DFT results

According to HSE06 hybrid DFT, CaTaAs2 (space group R-3m) has a density of electronic states g(E) within roughly 0.4 eV on either side of the Fermi level of 0.388 states/eV per atom.

At the DFT (PBEsol) level, a (110)-oriented surface of CaYPt₂ (space group Fm3̄m) (9.7 Å thick layer) shows a work function φ of 3.13 eV.

At the HISS level, UMn4P2 (space group P42/mnm) shows a density of electronic states g(E) within roughly 0.4 eV on either side of the Fermi level of 0.337 states/eV per atom.

According to r2SCAN meta-GGA, As substituting for Ti in TiO2-II (space group Pbcn) (1 in 8) has a ΔE_sub of 7.18 eV.